yttrium scandium niobium carbide (YScNb3C4) (Cm) by HSE06 => computed band gap 0.00 eV
In7GaP7Sb (Cm), neutral indium-site vacancy (VIn) (site 5 of 7), 32-atom host supercell by MS-PBEl (remark: doubtful: the moment doesn't fit the electron count, so bands are partly filled on this k-mesh) => computed highest occupied to lowest unoccupied eigenvalue gap 0.000 eV
K2YSbSe4 (P2/m), iodine replacing selenium (ISe) (next to 1 Sb and 2 Y), 1 out of 16 by r2SCAN (remark: doubtful: the cells may differ in a second way, such as a distortion that only some of them made, so their differences needn't come from the stated change) => substitution energy 1.11 eV
ordered Sc2S2.5Se0.5(010) (C2/m), 5.5 Å slab by N12-SX (remark: doubtful: it includes the strain energy of another functional's geometry) => surface energy 0.83 J m-2
titanium nitride (Ti4N) (Cmmm) by HSE06 (remark: doubtful: it includes the strain energy of another functional's geometry) => heat of formation -0.85 eV/atom
lanthanum ruthenium cobalt boride (LaRuCoB2) (I-4m2), (100) surface plane, 7.5 Å slab by HSE06 (remark: doubtful: it includes the strain energy of another functional's geometry) => surface energy 2.30 J m-2
tin titanium oxide (Sn2TiO4) (P42/mbc), carbon replacing oxygen (CO) (next to 1 Sn and 2 Ti), 1 out of 16 by ωB97X => computed highest occupied to lowest unoccupied eigenvalue gap 4.758 eV
YScGa (P4/nmm), (100) surface, 8.5 Å film by PBEsol => work function 3.02 eV
Zr6N2O(001) (Pnnm), 4.9 Å slab by HSE06 => work function 3.16 eV
vanadium selenide (VSe2) (P-6m2), nanosheet, 1-layer-thick film by r²SCAN+SOC => ionization energy 5.85 eV
Ta-Mo compound TaMo8 (I4/mmm) by TM => electronic density of states near the Fermi level (within about 0.2 eV) 0.550 states/eV per atom
Pt-Pd-Sn compound PtPd8Sn2 (Immm), (001) surface plane, 11.8 Å slab by PBEsol => electronic density of states near the Fermi level (within about 0.2 eV) 0.637 states/eV per atom
Sr3GeN3 (R-3) by PBEsol => atomic volume 18.7 Å³ per atom
Lu4ZrTi3O14 (R-3m) by MACE-MPA-0 (machine-learned potential) => bulk modulus B0 187 GPa
magnesium cadmium mercury telluride (MgCd2Hg2Te5) (Cm), antimony replacing cadmium (SbCd) (site 2 of 2), 1 out of 6 by PBEsol (remark: doubtful) => net μ_spin per cell 0.111 Bohr magnetons, max. atomic spin moment ms 0.035 Bohr magnetons
copper aluminum iron sulfide (Cu2AlFeS4) (I-4) by r2SCAN => density ρ 3.820 g cm⁻³, average nearest-neighbor distance 2.273 angstrom, a 5.284 angstrom, unit-cell edge length c 10.53 angstrom, mean Al–neighbor distance (4 nearest neighbors) 2.260 angstrom, mean Fe–neighbor distance (4 nearest neighbors) 2.289 angstrom
In3PSb2 (Cm), (010) surface, 6.7 Å film by optPBE-vdW => ionization energy 4.82 eV
Nb-Pd compound Nb3Pd2 (I4/mmm) by r2SCAN => a 2.800 angstrom, unit-cell edge length c 21.09 angstrom, density ρ 9.873 g cm⁻³, average nearest-neighbor distance 2.800 angstrom, closest atom–atom distance 2.800 angstrom [observed: Nb0.6Pd0.4 (alloy, α-Mn type, I-43m): density 10.2 g/cm³]
calcium nickel antimonide (CaNi4Sb2) (P42/mnm), (100) surface plane, 11.3 Å slab by PBEsol => surface energy 0.99 J m-2
In3Ga2PSb4(11-20) (R3m), 4.4 Å slab by PBEsol => ionization energy 5.00 eV
Zr2Ti2CN3 (R3m), (11-20) surface, 7.8 Å film by r2SCAN => work function 2.80 eV
Cu3Au-type Mg3In by LDA => electronic density of states near the Fermi level (within about 0.4 eV) 0.378 states/eV per atom
Pd-Au-Ag compound Pd2Au8Ag, thin (110)-oriented layer, thickness ≈ 8 Å, indices referred to the ordered cell, Hg substituted for the outermost Au by PBEsol => computed band gap 0.00 eV
magnesium silver chloride (MgAgCl3) (P-31m), (10-10) surface plane, 22.7 Å slab by PET-OMat-S (machine-learned potential) => surface energy 0.17 J m-2
copper nickel antimonide (Cu3Ni3Sb2) (Fmmm) by SG4 (remark: doubtful: the cell and its end members may not have kept one structure) => energy relative to the composition-weighted average of Ni3Sb and Cu3Sb in their Pm-3m forms 10.21 meV atom⁻¹
titanium silicide (Ti3Si) (Pm-3n), niobium replacing titanium (NbTi), 1 out of 24 by MS-PBEl => electronic density of states near the Fermi level (within about 0.4 eV) 1.332 states/eV per atom
cadmium lead sulfide (Cd5PbS6) (C2/m) by PBEsol => longitudinal sound velocity vl (polycrystalline) 4.366 km s⁻¹, polycrystalline shear wave velocity 2.297 km s⁻¹, θD from elastic constants 279.1 K
Ta-Ru-Ir-Co compound TaRu3IrCo3 (P-4m2), neutral iridium-site vacancy (VIr), 32 atoms per supercell, pure elements as reference by HSE06 (remark: doubtful: it includes the strain energy of another functional's geometry) => E_f 3.07 eV
scandium titanium indium oxide (Sc2TiInO) (P4/mmm), tin replacing titanium (SnTi), 1 out of 6 by HSE06 (remark: doubtful: the cell isn't fully relaxed) => electronic density of states near the Fermi level (within about 0.4 eV) 0.421 states/eV per atom, spin polarization near the Fermi level 17.50 %, net μ_spin per cell 10.66 Bohr magnetons, max. atomic spin moment ms 1.456 Bohr magnetons
CoAsTe (P213), (001) surface, 11.8 Å film by PBEsol (remark: doubtful: the gap is so narrow that the bands may be crossed or inverted) => computed minimum direct band gap 0.125 eV
V-Co-Ni compound VCo3Ni3 (P63/m) by SevenNet-l3i5 (machine-learned potential) => frequency of the lowest Γ-point optical mode (negative values denote imaginary frequencies) 118.0 cm-1
Ca2Ir3AuGe4 (P-4m2), neutral Ge vacancy (site 2 of 3), 40-atom cell by HSE06 => electronic density of states near the Fermi level (within about 0.4 eV) 0.456 states/eV per atom